{"formula": "Ca2FeMoBi4", "sg": "P-4m2", "case": "at 6 GPa", "xc": "PBEsol", "total magnetic moment per atom [μ_B/atom]": 0.31}
{"formula": "potassium aluminate", "sg": "Fd-3m", "case": "using the RbAlO2 cell parameters", "xc": "LDA", "calculated electronic band gap [eV]": 2.63}